compound; system; method; remark; result
ScAl3/diamond (110); -; DFT-r2SCAN; -; interface energy 3.04 J/m²
R-3m RbLuO2(10-14) on R3m GeTe(11-20); -; r²SCAN+rVV10 with HSE06 band edges; -; "valence offset (film less substrate) -2.26 eV; conduction offset (film less substrate) 2.20 eV"
crystalline MoNb deposited on a-HfO2, interfacial oxygen 7 nm⁻²; -; DFT-r2SCAN; "a learned potential made the glass; this method failed its lab check"; effective work function 4.244 eV
Sb2Te3/phosphorene heterobilayer; -; r²SCAN+rVV10; -; "binding energy 17.38 meV/Å²; spacing 3.442 Å; interface dipole -0.096 eV"
Fm-3m Co2MnSi(110) on Pnma Sb2Se3(100); -; r²SCAN+rVV10; this method failed a lab check: work of separation; work of separation 1.84 J/m²
Be3Sc deposited on a-SiO2; -; DFT-r2SCAN; a learned potential made the glass; "effective work function 3.344 eV; work function of the parted electrode 2.895 eV"
cubic LaBi (100) deposited on tetragonal Cu2ZnSnS4 (100); -; r²SCAN+rVV10; -; "shortest distance across 2.67 Å; interface dipole -0.84 eV"
Zr5Si3 on Si(001), with segregated In; -; DFT-r2SCAN; -; interface energy 0.90 J/m²
cubic RuSe2 (100) deposited on cubic SrO (100); -; r²SCAN+rVV10; -; "work of separation 0.45 J/m²; shortest distance across 3.28 Å; interface dipole 0.92 eV"
trigonal Ag2F (01-11) deposited on cubic InSb (110); -; r²SCAN+rVV10; this method failed a lab check: work of separation; work of separation 1.25 J/m²
selenium replacing silicon at the interface between TiSi(111) and Si(001); 1.12 x 10^14 cm^-2; DFT-r2SCAN; "an idealized interface; this method failed its lab check"; "electron barrier 0.50 eV; hole barrier 0.28 eV"
a-Ta0.9Zn0.1O2.35 in contact with 4H-SiC; -; r²SCAN with hybrid band edges; a learned potential made the glass; hole barrier 2.098 eV
hexagonal Ta2AlC (0001) deposited on hexagonal Ni3N (0001); -; r²SCAN+rVV10; -; "work of separation 5.83 J/m²; shortest distance across 2.05 Å; contact potential -0.45 eV"
cubic V3Sb (100) deposited on tetragonal KAlF4 (001); -; r²SCAN+rVV10; -; "shortest distance across 2.38 Å; interface dipole 2.85 eV"
cubic CoO (100) deposited on cubic CdSe (100); -; r²SCAN+rVV10; -; "work of separation 0.85 J/m²; shortest distance across 2.28 Å; interface dipole -0.35 eV"
cubic SiC2N4 (110) deposited on tetragonal InGaP2 (112) [zincblende (110)]; -; r²SCAN+rVV10; -; "work of separation 0.03 J/m²; shortest distance across 1.72 Å; interface dipole -0.09 eV"